Compound, System, Method, Remark, Result
a-Ta2O5 slab with 4.7 surface OH per nm², "reaction [C4H9O3P]H* + HfCl4 → [C4H9O3P]HfCl3* + HCl at a full inhibitor layer of butylphosphonic acid (bound by BuPO3H2 + OH* → PC4H10O3* + H2O; 4.7 per nm²), less one molecule per cell,, 1.27 nm² cell", rev-vdW-DF2//r2SCAN+rVV10, "not checked against measurements; from a constrained structure, not a true saddle; one patch of a glass that a learned potential made; the products lie above the transition state; the reference layer relaxed to a lower form; the slab has a lower form", TS energy relative to separated reactants -0.85 eV
a-Al2O3 slab with 7.2 surface OH per nm², "reaction O-H* + PH3 → O-PH2* + H2, 1.11 nm² cell", ωB97M-V//r2SCAN+rVV10, r2SCAN+rVV10 missed its lab check on barriers; one patch of a glass that a learned potential made; other bonds change too; the slab has a lower form, TS energy relative to separated reactants 2.04 eV
"SiOCH, modeled as methylated amorphous SiO2 with 2.8 Si-CH3 and 1.4 OH per nm²", "reaction [C2H3O2]* + MoCl5 → Cl* + [C2H3O2]MoCl4 at a full inhibitor layer of acetic acid (bound by AcOH + OH* → C2H3O2* + H2O; 0.7 per nm²), 1.45 nm² cell", HSE06-D3(BJ)//r2SCAN+rVV10, "not checked against measurements; from a constrained structure, not a true saddle; one patch of a glass that a learned potential made; the slab may have a lower form", TS energy relative to separated reactants 0.69 eV; Ea from the adsorbed state 1.35 eV
clean W(110), "reaction Hf(NMe2)4 → C8H23HfN4* + H* (by C-H scission; Hf(NMe2)4 = tetrakis(dimethylamido)hafnium) at a full inhibitor layer of ethanethiol (bound by EtSH → C2H5S* + ½ H2; 6.1 per nm²), 1.48 nm² cell", r2SCAN+rVV10, "not checked against measurements; the inhibitors move aside, over an unknown barrier", "TS energy relative to separated reactants 1.75 eV; Ea from the adsorbed state 2.29 eV; inhibitor-induced shift in transition-state energy (inhibited minus uninhibited surface, each at its best site) 5.37 eV"
a-TiO2 slab with 4.1 surface OH per nm², "reaction O-H* + HfCl4 → O-HfCl3* + HCl at a full inhibitor layer of butanethiol (bound by BuSH + OH* → C4H9S* + H2O; 2.7 per nm²), 1.46 nm² cell", ωB97M-V//r2SCAN+rVV10, not checked against measurements; an unconfirmed saddle; one patch of a glass that a learned potential made, "TS energy relative to separated reactants -1.05 eV; Ea from the adsorbed state 1.17 eV; inhibitor-induced shift in transition-state energy (inhibited minus uninhibited surface, each at its best site) 0.39 eV"
a-Si3N4 surface bearing 4.3 NH2 groups and 4.3 NH groups per nm², "reaction N-H* + MoCl5 → N-MoCl4* + HCl at a full inhibitor layer of hexafluoroacetylacetone (enol) (bound by Hhfac + NH2* → C5HO2F6* + NH3; 1.7 per nm²), 1.16 nm² cell", rev-vdW-DF2//r2SCAN+rVV10, not checked against measurements; its edge-sharing tetrahedra may be unusually reactive; one patch of a glass that a learned potential made; the slab has a lower form, "TS energy relative to separated reactants 0.92 eV; Ea from the adsorbed state 1.42 eV; inhibitor-induced shift in transition-state energy (inhibited minus uninhibited surface, each at its best site) 1.76 eV; adsorbed-product state energy with respect to the isolated reactants 0.56 eV; ΔE, separated reactants → separated products 0.31 eV"
bare Ru(0001), "reaction [C4H9S]* + RuCpEt(CO)2 → Et* + [C4H9S]Ru(C5H5)(CO)2 (RuCpEt(CO)2 = dicarbonyl(cyclopentadienyl)(ethyl)ruthenium) at a full inhibitor layer of butanethiol (bound by BuSH → C4H9S* + ½ H2; 5.7 per nm²), 1.57 nm² cell", rev-vdW-DF2//r2SCAN+rVV10, "not checked against measurements; from a constrained structure, not a true saddle", TS energy relative to separated reactants 5.81 eV; Ea from the adsorbed state 6.10 eV
"diamond(111), with one H on each top C atom", "reaction C-H* + MoO2Cl2 → C-MoO2Cl* + HCl (ligand exchange on a hydrogen-ended surface), 0.88 nm² cell", HSE06-D3(BJ)//r2SCAN+rVV10 with a ωB97M-V cluster correction, not checked against measurements, transition state energy with respect to the isolated reactants 3.48 eV; reverse activation barrier measured from the adsorbed final state 2.35 eV
bare Mo(110), "reaction [C4H10O3P]* + Mo(CO)6 → [C4H10O3P]Mo(CO)5* + CO at a full inhibitor layer of butylphosphonic acid (bound by BuPO3H2 → PC4H10O3* + ½ H2; 5.9 per nm²), less one molecule per cell,, 1.54 nm² cell", optB88-vdW//r2SCAN+rVV10, "not checked against measurements; from a constrained structure, not a true saddle; the reference layer relaxed to a lower form", TS energy relative to separated reactants 5.38 eV; Ea from the adsorbed state 5.97 eV
vitreous Si2N2O, "reaction Si-N + HBr → Si-Br + H-N of one molecule with one Si-N bond, at one 1.87 Å bond picked for a low product, with the attacked Si bonded to 1 O and 3 N, and the leaving N to 3 Si at angles of 89° and 153° to the bond", r2SCAN+rVV10, "barely checked against measurements; a learned potential made the glass; probably about 0.2 eV too low, to judge by coupled cluster on molecules", barrier height ΔE‡ relative to the infinitely separated molecule and glass 1.74 eV; reaction barrier measured from the molecule's most stable state beside the bond 1.31 eV
amorphous HfO2 with 6.7 OH per nm², "reaction O-H* + Hf(MeCp)2Me(OMe) → O-Hf(MeCp)2Me* + MeOH (Hf(MeCp)2Me(OMe) = methoxo(methyl)bis(methylcyclopentadienyl)hafnium) at a full inhibitor layer of bis(dimethylamino)dimethylsilane (bound by SiMe2(NMe2)2 + H* → SiC4H12N* + C2H7N; 1.7 per nm²), 1.19 nm² cell", HSE06-D3(BJ)//r2SCAN+rVV10, "not checked against measurements; a surface atom is drawn up, over an unknown barrier; from a constrained structure, not a true saddle; one patch of a glass that a learned potential made", "TS energy relative to separated reactants 1.09 eV; Ea from the adsorbed state 1.93 eV; inhibitor-induced shift in transition-state energy (inhibited minus uninhibited surface, each at its best site) 1.94 eV"
Si22C22O33H66 model of organosilicate glass (SiCOH) with a methyl-to-silicon ratio of 1, "reaction Si-O + HCl → Si-Cl + H-O of one molecule with one Si-O bond, at one 1.63 Å bond picked as typical, with the attacked Si bonded to 3 O and 1 C, and the leaving O to 2 Si at an angle of 145° to the bond", rev-vdW-DF2 on r2SCAN+rVV10 geometries, "barely checked against measurements; the glass is a bond-switching model; probably about 0.2 eV too low, to judge by coupled cluster on molecules", barrier height ΔE‡ relative to the infinitely separated molecule and glass 1.21 eV; reaction barrier measured from the molecule's most stable state beside the bond 1.71 eV
clean Cu(111), "reaction SiH3(NiPr2) → SiH2(NiPr2)* + H* (SiH3(NiPr2) = (diisopropylamino)silane) at a full inhibitor layer of aniline (bound by aniline → C6H6N* + ½ H2; 5.4 per nm²), less one molecule per cell,, 1.48 nm² cell", rev-vdW-DF2//r2SCAN+rVV10, "not checked against measurements; from a constrained structure, not a true saddle", TS energy relative to separated reactants 1.98 eV; Ea from the adsorbed state 2.35 eV